First-principles data

When B2 ScRu (-2.4% uniaxial strain along [001]) is calculated with GGA-PBE, the computed energy gap is 0.0 eV.